Simulation summary

## amorphous Ga-Zn mixed oxide with a molar Ga-to-Zn ratio of 1:1, Ga atom (bonded to 4 O; 3.97 Å from the defect) at interstitial H (charge -1; as a hydroxyl; nearest metals Zn at 2.3 Å, Zn at 2.5 Å, Zn at 2.6 Å, Zn at 2.6 Å and Ga at 2.8 Å)
r²SCAN results
remark: such values missed their lab check; a learned potential made the glass; metals trap two of the electrons
quadrupole interaction constant C_Q of the ⁷¹Ga nucleus: -8.4 MHz
EFG tensor asymmetry: 0.52

## amorphous In-Ga mixed oxide with a molar In-to-Ga ratio of 1:5, Ga atom (bonded to 4 O; 3.74 Å from the defect) at an O vacancy (charge 0; the missing O was bonded to 3 Ga; nearest metals Ga at 1.4 Å, Ga at 1.7 Å, Ga at 2.1 Å, Ga at 3.1 Å and Ga at 3.6 Å)
r²SCAN results
remark: such values missed their lab check; a learned potential made the glass
quadrupole interaction constant C_Q of the ⁷¹Ga nucleus: 28.9 MHz
EFG tensor asymmetry: 0.88

## amorphous In-Ga mixed oxide with a molar In-to-Ga ratio of 1:1, Ga atom (bonded to 4 O; 3.96 Å from the defect) at an O vacancy (charge +2; the missing O was bonded to 1 In and 2 Ga; nearest metals Ga at 2.1 Å, In at 2.3 Å, Ga at 2.4 Å, Ga at 3.0 Å and In at 3.5 Å)
HSE06 on r²SCAN geometries results
remark: such values missed their lab check; a learned potential made the glass
quadrupole interaction constant C_Q of the ⁷¹Ga nucleus: -17.7 MHz

## amorphous Ga-Zn oxide (Ga:Zn = 5:1), Ga atom (bonded to 4 O at 1.78 to 1.87 Å), defect-free, quenched sample 5
LAK on r²SCAN geometries results
remark: such values missed their lab check; a learned potential made the glass; the sign means little, as η is near 1
quadrupole interaction constant C_Q of the ⁷¹Ga nucleus: -16.4 MHz

## amorphous In-Ga oxide (In:Ga = 2:1), Ga atom (with a share of the trapped electrons; neighbours O at 1.86, 1.87 and 1.99 Å; nearest metal In at 2.64 Å; 4.09 Å from the defect) at interstitial H (charge -1; as a hydroxyl; nearest metals In at 2.5 Å, Ga at 2.6 Å, In at 2.6 Å, In at 2.7 Å and In at 3.3 Å)
HSE06 on r²SCAN geometries results
remark: such values missed their lab check; a learned potential made the glass; metals trap two of the electrons, and in HSE06 such forms are almost never as stable as charge +1; the sign means little, as η is near 1
quadrupole interaction constant C_Q of the ⁷¹Ga nucleus: -29.8 MHz
EFG tensor asymmetry: 0.94

## amorphous In-Ga oxide (In:Ga = 1:2), Ga atom (bonded to 5 O at 1.85 to 2.06 Å) (the lower in coupling of 2 such), defect-free, quenched sample 5
r²SCAN with semicore states results
remark: such values missed their lab check; a learned potential made the glass
quadrupole interaction constant C_Q of the ⁷¹Ga nucleus: -23.2 MHz

## non-crystalline Ga2O3, Ga atom (bonded to 4 O; 3.42 Å from the defect) at interstitial H (charge +1; as a hydroxyl; nearest metals Ga at 2.5 Å, Ga at 2.5 Å, Ga at 2.6 Å, Ga at 2.8 Å and Ga at 2.8 Å)
HSE06 on r²SCAN geometries results
remark: such values missed their lab check; a learned potential made the glass
quadrupole interaction constant C_Q of the ⁷¹Ga nucleus: -13.2 MHz

## non-crystalline InGaZnO4, Ga atom (bonded to 4 O; 3.89 Å from the defect) at an O vacancy holding one H (charge -1; as H on metal; the missing O was bonded to 3 In and 1 Zn; nearest metals In at 2.1 Å, In at 2.1 Å, In at 2.4 Å, Zn at 2.4 Å and Zn at 3.0 Å)
LAK on r²SCAN geometries results
remark: such values missed their lab check; a learned potential made the glass; it may ionize in a larger cell; metals trap two of the electrons, and in HSE06 such forms are almost never as stable as charge +1
quadrupole interaction constant C_Q of the ⁷¹Ga nucleus: 10.5 MHz

## amorphous Ga-Zn mixed oxide with a molar Ga-to-Zn ratio of 2:1, Ga atom (bonded to 4 O at 1.81 to 1.87 Å) (the 3rd highest in coupling of 3 such), pristine structure from quench run 3
r²SCAN with semicore states results
remark: such values missed their lab check; a learned potential made the glass
quadrupole interaction constant C_Q of the ⁷¹Ga nucleus: -15.8 MHz

## a-In–Ga–Zn–O with cation ratio In:Ga:Zn = 2:3:1, Ga atom (bonded to 4 O; 3.34 Å from the defect) at interstitial H (charge +1; as a hydroxyl; nearest metals Ga at 2.3 Å, Ga at 2.5 Å, Ga at 2.5 Å, Ga at 2.9 Å and Zn at 3.0 Å)
LAK on r²SCAN geometries results
remark: such values missed their lab check; a learned potential made the glass; includes a lasting rearrangement of the glass
quadrupole interaction constant C_Q of the ⁷¹Ga nucleus: 12.4 MHz

## amorphous Ga-Zn mixed oxide with a molar Ga-to-Zn ratio of 1:2, Ga atom (bonded to 4 O; 3.30 Å from the defect) at interstitial H (charge -1; as a hydroxyl; nearest metals Ga at 2.5 Å, Zn at 2.6 Å, Ga at 2.7 Å, Zn at 2.7 Å and Zn at 2.7 Å)
HSE06 on r²SCAN geometries results
remark: such values missed their lab check; a learned potential made the glass; metals trap two of the electrons, and in HSE06 such forms are almost never as stable as charge +1
quadrupole interaction constant C_Q of the ⁷¹Ga nucleus: 17.6 MHz

## a-In–Ga–Zn–O with cation ratio In:Ga:Zn = 1:4:1, Ga atom (bonded to 5 O; 3.58 Å from the defect) at an O vacancy holding two H (charge 0; as two H on metals; the missing O was bonded to 1 In, 1 Ga and 1 Zn; nearest metals Ga at 1.7 Å, Zn at 2.1 Å, In at 2.3 Å, Ga at 3.3 Å and Ga at 3.7 Å)
r²SCAN results
remark: such values missed their lab check; a learned potential made the glass
quadrupole interaction constant C_Q of the ⁷¹Ga nucleus: 14.9 MHz
EFG tensor asymmetry: 0.56